According to DFT (r2SCAN), the W-F complex (substitutional W and off-center substitutional F on two Mo sites) in Mo (molybdenum) (Im3̄m, #229) (cell with 108 lattice sites, actual separation 2.35 Å, nominal site separation 2.73 Å, 1 bridging host atom, F 4-fold coordinated to Mo) (remark: this method missed its lab check on indium's pairs in Cu and Ag; may include binding to the vacancy beside F) has an E_b (positive if bound) of -0.168 eV.
At the r²SCAN+rVV10//rev-vdW-DF2 level, the reaction Cu(P(CH3)3)(Cp)* + H* → Cu(P(CH3)3)* + CpH* on Al/Cu-terminated θ-CuAl2(101) (remark: the same calculation in rev-vdW-DF2 missed its lab check; a bond is so stretched that an adsorbate may be little more than its pieces; only an estimate, as no saddle converged) shows an activation energy E_a (reference: reactants adsorbed separately) of 0.81 eV.
At the r²SCAN+rVV10 level, a rearranged form of bare C54-TiSi2(001), after adsorbing 23.0 F per nm² (1.57 nm² cell) (remark: a rebuilt layer, which a real surface needn't reach; r2SCAN+rVV10's magnetism here may be an artefact) shows a Bader charge state (average net charge) of newly added F attached to 1 Si of -0.85 e and a r(F-Si), average bond length for added F atoms bonded to 1 Si of 1.571 angstrom.
At the HSE06 on r²SCAN geometries level, a Ga atom (bonded to 4 O; to 5 O without the defect; 2.88 Å from the defect) at an O vacancy holding two H (charge +2; as one H on metal and a hydroxyl; the missing O was bonded to 3 Ga; nearest metals Ga at 1.7 Å, Ga at 2.1 Å, Ga at 2.9 Å, Ga at 3.3 Å and Ga at 3.4 Å) in amorphous Ga₂O₃ (a-Ga₂O₃) (remark: such values missed their lab check; a learned potential made the glass; the sign means little, as η is near 1) shows a ⁷¹Ga quadrupole coupling constant (C_Q) of 29.0 MHz.
At the r²SCAN ΔSCF on r²SCAN+rVV10 geometries level, a Sn atom (in C5H15N2Sn; bonded to 2 N and C, and to 2 O of the surface) of the adsorbed product of the step O-H* + SnMe(NMe2)3 → O-SnMe(NMe2)2* + HNMe2 on hydroxyl-terminated wurtzite ZnO(0001) with bridging OH at a surface density of 5.6 nm⁻² (adsorbate coverage of 0.92 per nm²) (remark: not checked against measurements; the slab has an unscreened polarization field; the product may have lower forms) shows a core-level Sn 3d5/2 binding-energy shift (relative to Sn bonded to 3 N and C in gaseous SnMe(NMe2)3) of -2.32 eV, an initial-state part of the Sn 3d5/2 shift (relative to Sn bonded to 3 N and C in gaseous SnMe(NMe2)3) of -1.26 eV and a final-state (screening) part of the Sn 3d5/2 shift (relative to Sn bonded to 3 N and C in gaseous SnMe(NMe2)3) of -1.06 eV.
At the DFT (r2SCAN) level, an aluminum atom occupying an yttrium lattice site complexed with a nitrogen atom occupying an oxygen lattice site in bixbyite yttrium(III) oxide (charge +3, C1 symmetry, local vibrational mode: the highest of 6) shows a mode kinetic energy fraction on the defect N of 0.64, a squared amplitude of the normalised mass-weighted eigenvector on one O atom at a distance of 1.48 Å from the defect N of 0.17, a squared amplitude of the normalised mass-weighted eigenvector on one O atom at a distance of 1.51 Å from the defect N of 0.13, a mode kinetic energy fraction on the defect Al of 0.04 and an angle between ⟨110⟩ and the displacement of the defect N atom of 7 degrees.
At the rev-vdW-DF2 level, RuO₄ on the unpassivated, Ti-terminated (111) surface of TiN (coverage 1.08 per nm², reacted: split into Ru (on Ti) and 4 × O (on Ti), 4 Ru-O bonds opened) (remark: the same calculation in r2SCAN+rVV10 missed its lab check; other products may be lower) shows an energy change on reactive adsorption of the gas-phase molecule (negative if exothermic) of -18.76 eV.
At the DFT (PBEsol) level, Ce-substituted Pca2₁ Hf₀.₅Zr₀.₅O₂, 12.5% of cation sites (-2% biaxially strained (111) film, disorder represented by a single Hf₁₄Zr₁₄Ce₄O₆₄ SQS, concerted polarization flip along the tetragonal pathway) (remark: not checked against measurements) shows a ferroelectric switching barrier of 35.4 meV per formula unit, an energy difference between the reversed and initial states at fixed dopant positions of 12.2 meV per formula unit and a c-axis spontaneous polarization, half the polarization change on switching of 51.5 μC/cm2.
At the hybrid DFT (HSE06) level, germanium on the gallium site with added hydrogen near the interface of a-HfO₂ on a-InGaZnO₄ (a-InGaZnO₄ side of interface 1, d = 2.9 Å) (remark: one site in one model; not checked against measurements) shows a binding energy (positive if bound) relative to interstitial H 5.8 Å into the amorphous InGaZnO₄, Fermi level at the VBM of amorphous InGaZnO₄ of -0.39 eV, a binding energy (positive if bound) relative to interstitial H 5.8 Å into the amorphous InGaZnO₄, Fermi level at mid-gap of amorphous InGaZnO₄ of -0.39 eV and a H dissociation energy to interstitial H 5.8 Å into a-InGaZnO₄, E_F at the CBM of a-InGaZnO₄ of -0.39 eV.
At the r²SCAN+rVV10 level, monoclinic (P21/c) Hf0.5Zr0.5O2 with Y on 3.12% of the cation sites and P on 3.12% of the cation sites (stress-free, one quasi-random Hf15Zr15YPO64 cell) shows an ε_r^S (static, mean) of 18.6, a smallest eigenvalue of the static ε_r tensor at zero strain change of 15.6, an intermediate principal clamped static permittivity ε^S of 19.4 and a highest principal component of the static clamped-strain permittivity of 20.7.
According to PBEsol ΔSCF on r²SCAN+rVV10 geometries, an Al atom (bonded to 3 Cl, and to Ge of the surface) of intact adsorbed AlCl3 on p(2×2) asymmetric-dimer reconstruction of clean Ge(100) (adsorbate coverage of 0.78 per nm²) (remark: not checked against measurements) has an Al 2p3/2 binding energy shift relative to Al bonded to 3 Cl in gas-phase AlCl₃ of -3.54 eV.
At the DFT (r2SCAN) level, bromine diffusing interstitially in IrSi (iridium monosilicide) (Pnma, #62) (Br substitutional on a Si site by kick-out in the ground state, highest saddle of [010] migration, Br coordinated by 4 Si + 4 Ir, host Si atoms off their lattice sites) shows a lower vibrational energy ħω of Br perpendicular to the migration path (host atoms fixed) of 20 meV and a vibrational quantum of Br for the higher of two modes orthogonal to the reaction coordinate (rigid host) of 29 meV.
According to HSE06 on r²SCAN+rVV10 geometries, Eu-doped m-Hf₀.₅Zr₀.₅O₂ (P21/c), 12.5 cat% Eu, with 3.12% compensating O vacancies (fully relaxed Hf₁₄Zr₁₄Eu₄O₆₂ supercell, one special quasi-random structure) (remark: not checked against measurements) has an energy difference from the polar Pca2_1 phase, E − E(Pca2_1) of -35.2 meV per formula unit.
According to DFT (PBEsol), tantalum at an interstitial site in hexagonal lanthanum(III) oxide (P3̄m1, #164) (in the lowest-lying minimum on its diffusion path) (remark: a rival form or path lies close; not checked against measurements) has a relaxation volume in charge state +2 with the Fermi level at the valence band maximum of 17.1 Å^3 and a relaxation volume (charge state +2, electron reservoir at the CBM) of 17.7 Å^3.
At the ωB97X-D3(BJ) level, the first-order saddle point on the gas-phase protolysis pathway from NbClF₄ + HCl to NbCl₂F₃ + HF (reaction path with 2S+1 = 1) shows a bond-breaking Nb···F distance of 2.08 angstrom, an order of the breaking niobium-fluorine bond from Mayer analysis of 0.49, a bond-breaking H···Cl distance of 1.53 angstrom, an order of the breaking hydrogen-chlorine bond from Mayer analysis of 0.52, a length of the forming Nb–Cl bond of 2.59 angstrom and a Mayer bond order of the forming Nb-Cl bond of 0.57.
At the r²SCAN+rVV10 level, a rearranged form of fluorinated monoclinic HfO2(-111), with F, after adsorbing 3.1 HF per nm² (1.31 nm² cell) (remark: a rebuilt layer, which a real surface needn't reach; from a provisional projection) shows an average ICOHP of the intact O–Hf back bonds before surface modification (lifted surface O bonded to 2 added H) of -6.05 eV and a post-modification average ICOHP of the intact back-bonds to Hf from a raised surface O coordinated to 2 added H of -3.83 eV.
At the hybrid DFT (HSE06) level, a cobalt atom occupying a gallium lattice site in GaAs (gallium(III) arsenide) (charge -1, spin 3/2, about Td symmetry, nucleus: As with 4 Ga at 2.45 to 2.46 Å, 10.12 Å from the atom with the most spin, mean of 12 alike) (remark: the isotropic part lacks core polarization; in a test radical the isotropic part was over 25% off the all-electron value) shows an isotropic hyperfine coupling to arsenic-75 of 1.53 MHz and a ⁷⁵As anisotropic HFCC (A∥ − A_iso)/2 of 0.16 MHz.
According to r²SCAN on r²SCAN+rVV10 geometries, a C atom (in C5HF4O2; bonded to 2 F and C; one of 2 alike) of reacted hexafluoroacetylacetone (enol) (split into C5HF4O2 (on Ti), 2 × F (on Ti) and H (on Ti)) on clean Ti(0001) (adsorbate coverage of 0.84 per nm²) (remark: other products may be lower) has a ground-state partial charge on C from Bader analysis of 1.05 e, a Q_Bader of C (final state, incl. core-hole charge) of 0.21 e, an increase in the adsorbate's Bader electron population with the core hole (an overestimate of the charge transfer) of 0.69 and an initial-state C 1s CLS range over like atoms (max − min) of 0.18 eV.
At the PBEsol on r²SCAN+rVV10 geometries level, a freestanding HfO₂ membrane with (001) faces and 6 cation layers, derived from the monoclinic P21/c polymorph (2×1 cell, bare, 2 Dy_Hf + 1 V_O per 53 Å² cell, dopants in the second cation layer) (remark: not checked against measurements; includes a lasting rearrangement of the host) shows a solution energy per dysprosium atom from bixbyite Dy₂O₃, releasing monoclinic HfO₂ of 0.400 eV per Dy and a change in vacuum-level offset upon doping (face nearer the dopants minus far face) of 0.55 eV.
According to HSEsol, a strontium atom occupying a lanthanum lattice site complexed with hydrogen at an interstitial site in rhombohedral perovskite lanthanum aluminum oxide (lowest-energy structure taken separately for each charge) (remark: rough, as the host's stress is far from linear; the supercell may bias an open shell's anisotropy; depends on the cell's size; not checked against measurements) has a lowest diagonal component of the elastic dipole tensor in its principal axes, for charge state +1 and a Fermi level at the valence band edge (positive if it swells the crystal) of -0.9 eV, a P_2 (principal elastic dipole components ordered P_1 ≤ P_2 ≤ P_3, positive = expansive), q = +1, E_F = E_VBM of 4.6 eV and a most positive principal value of the elastic dipole tensor for charge state +1, Fermi level pinned at the VBM (positive for an expansive defect) of 11.7 eV.
At the r²SCAN-D4/SMD//B3LYP-D4 level, the Si(SiH₃)₂(OH)-H + H₂O₂ + HCl reaction in water oxidizing the Si-H bond (silicon cluster model) (microsolvated by 3 additional waters, 1 M etchant with its components preassociated, oxidation via a stepwise route) (remark: this method missed its lab check) shows an overall free-energy barrier ΔG‡ (25 °C, largest climb from the reactants or any earlier minimum) of 69.8 kJ/mol and a log10 of the Eyring rate constant per bond (s⁻¹) at 25 °C and 1 M preassociated etchant of 0.6.
According to G0W0@ωB97X-D3(BJ)//ωB97X-D3(BJ), gaseous Co(acac)2 (name: bis(acetylacetonato)cobalt) (remark: not checked against measurements) has an E_B of occupied level 13 (numbered from the HOMO, degenerate levels grouped) of 12.0 eV, an E_B of occupied level 14 (numbered from the HOMO, degenerate levels grouped) of 12.2 eV, an E_B of occupied level 15 (numbered from the HOMO, degenerate levels grouped) of 12.2 eV, an E_B of occupied level 16 (numbered from the HOMO, degenerate levels grouped) of 12.6 eV, an E_B of occupied level 17 (numbered from the HOMO, degenerate levels grouped) of 13.0 eV and an E_B of occupied level 18 (numbered from the HOMO, degenerate levels grouped) of 13.0 eV.
According to rev-vdW-DF2, solid Fe(C14H16) (C14H16 has SMILES CC(CCc1ccc[cH-]1)c1ccc[cH-]1) (molecular crystal, space group P21/c, 4 formula units per primitive cell) (remark: this method missed its lab check on differences between like compounds; probably too high, as the crystal has no thermal expansion or disorder) has a solid-to-vapor entropy change at 1 bar and 298 K of 209 J/(mol K).
According to DFT (r2SCAN), Pb on Si's site in beta-Si3N4 (P63/m) (neutral) has an on-site spring constant k_min of lead in the most compliant direction of 23.6 eV/Å², a middle eigenvalue of the on-site force-constant matrix of Pb of 28.0 eV/Å² and an on-site force constant of Pb along the stiffest direction of 33.5 eV/Å².